Formula & Method & Remark & Eth (thermochemical, 0 K) [eV] \\
\hline
gas-phase dissociative electron attachment e⁻ + Bi(OtBu) → Bi⁻ + OtBu & B2GP-PLYP-D3(BJ)//ωB97X-D3(BJ) & not checked against measurements & 1.36 \\
the gas-phase dissociative electron attachment e⁻ + SnMe2Et → SnMeEt⁻ + CH3 & ωB97M-V//ωB97X-D3(BJ) & not checked against measurements & 0.93 \\
CF3⁻ + Ga(CF3) fragmentation channel in DEA to gaseous Ga(CF3)2 & ωB97M-V//ωB97X-D3(BJ) & not checked against measurements & -0.70 \\
dissociative ionization of gaseous MoH2Cl2 into MoH2Cl + Cl⁺ + 2 e⁻ by electron impact & ωB97M-V//ωB97X-D3(BJ) & not checked against measurements & 16.93 \\
dissociative ionization of gaseous GeH(OH)3 into Ge(OH)3 + H⁺ + 2 e⁻ by electron impact & ωB97M-V//ωB97X-D3(BJ) & not checked against measurements & 16.93 \\
the gas-phase dissociative electron attachment e⁻ + ReI → Re + I⁻ & CCSD(T)//ωB97X-D3(BJ) & not checked against measurements; a ground state's spin is unsure & -1.05 \\
gas-phase dissociative electron attachment e⁻ + PH(NHMe)2 → PH(NHMe)⁻ + NHMe & B2GP-PLYP-D3(BJ)//ωB97X-D3(BJ) & not checked against measurements & 2.52 \\
SiH3⁻ + Sn(SiH3)3 fragmentation channel in DEA to gaseous Sn(SiH3)4 & CCSD(T)//ωB97X-D3(BJ) & not checked against measurements & 1.37 \\
the gas-phase dissociative electron attachment e⁻ + NbS → Nb + S⁻ & B2GP-PLYP-D3(BJ)//ωB97X-D3(BJ) & not checked against measurements & 3.57 \\
gas-phase dissociative electron attachment e⁻ + TaCl4(NHMe) → TaCl3(NHMe) + Cl⁻ & PBE0-D3(BJ)//ωB97X-D3(BJ) & not checked against measurements & 0.32 \\
reaction SnI3(g) + e⁻ → SnI2(g) + I⁻(g) & B2GP-PLYP-D3(BJ)//ωB97X-D3(BJ) & not checked against measurements & -1.88 \\
formation of the BH(PH3)⁺/H⁻ ion pair in electron collisions with free BH2(PH3) molecules & PBE0-D3(BJ)//ωB97X-D3(BJ) & not checked against measurements & 10.62 \\